Calculated properties

[r2SCAN] ScRu2Sb [Fm-3m]: magnetic moment = 0.0 μB per atom
[r²SCAN+rVV10] orthorhombic PtSeSn [#31]: formation energy = -0.6 eV per atom
[r²SCAN+rVV10] tetragonal H2Na6STe [#123]: volume = 19 Å³ per atom
[optB86b-vdW] trigonal As4GeTe7 [#164]: calculated least direct gap = 0.24 eV
[PBEsol] tetragonal Be5Co2Ni [#123]: magnetic moment = 0.0 μB per atom
[r2SCAN] CsRbC2 [Pnma]: formation energy = 0.2 eV per atom
[PBEsol] orthorhombic Cd5LuNi [#63]: mean linear thermal expansion at 300 K in the full quasi-harmonic approximation by PBEsol = 22.6 10⁻⁶/K, share of the other modes' expansion at 300 K that stiffening modes cancel, by PBEsol = 0.0 %, mismatch with 21 × 10⁻⁶/K of the mean linear thermal expansion at 300 K by PBEsol = 1.5 10⁻⁶/K
[r²SCAN+rVV10] orthorhombic KLuF4 (potassium lutetium tetrafluoride) [#63] (remark: without LO-TO splitting): highest zone-center phonon = 554 cm⁻¹
[r²SCAN+rVV10] Nb2CI2 [R-3m]: density = 7.02 g/cm³, cohesive energy = 5.18 eV/atom, states at Fermi level = 0.396 per eV per atom
[r2SCAN] Na2Hg2SnSb [P-6m2]: magnetic moment = 0.0 μB per atom
[r2SCAN] rhombohedral Br6KNaSn2 [#146]: calculated least direct gap = 2.77 eV
[r2SCAN] cubic AlNb6Pt [#200]: formation energy = -0.4 eV per atom